MoSi2 on BeTe(001) was studied in r2SCAN with HSE06 band edges (remark: this method failed a lab check: a barrier's change between two contacts on one III–V crystal; this method failed a lab check: a barrier's change between two nitrides or other such compounds on Si or Ge), where its electron barrier height equals 2.16 eV and its hole barrier height equals 0.24 eV.